Crystal & Symmetry & Case & Theory & Remark & Result \\
\hline
monoclinic CCrHfN & No. 8 & - & DFT-PBEsol & - & density 10.47 g/cm³; average nearest-neighbor distance 2.127 Å; a 5.333 Å; b-axis lattice constant 3.131 Å; c-axis lattice parameter 5.197 Å; angle between the a and c axes of the conventional cell 110.4 degrees \\
cubic MoO3Pb & - & at 6 GPa & DFT-PBE & - & D(E) averaged from about 0.2 eV below to about 0.2 eV above EF 0.409 states/eV per atom \\
monoclinic CoGe3NaO8 & No. 7 & - & DFT-r2SCAN & - & maximum spin magnetic moment on a single atom 3.000 μ_B \\
trigonal AlGa3In2N6 & No. 156 & - & GFN1-xTB (tight binding) & - & bulk modulus 91 GPa \\
Sr2OCl2 & Cmmm & - & DFT-PBE & doubtful & directional harmonic mean hole mass ⟨1/mh*⟩⁻¹ 2.155 m₀ \\
trigonal CuInPd & No. 156 & - & DFT-PBE & - & formation energy from the elements -0.20 eV atom⁻¹ \\
orthorhombic CrHfN3Zr & No. 44 & - & PBE+rVV10L & doubtful & D(E) averaged from about 0.2 eV below to about 0.2 eV above EF 0.428 states/eV per atom \\
orthorhombic O8Si2SnZr & No. 38 & at 1.5 GPa & DFT-r2SCAN & - & theoretical min. direct gap 3.823 eV \\